Calculated properties

compound & symmetry & system & functional & result \\
\hline
Mg$_2$VI$_6$ & No. 12 & 2D form, 1 layer thick & r2SCAN+SOC & max. atomic spin moment m$_s$ 2.671 μB; magnitude of the largest atomic orbital magnetic moment 0.013 μB \\
Cs$_2$CuMnI$_5$Cl & No. 42 & - & TM & max. atomic spin moment m$_s$ 4.002 μB \\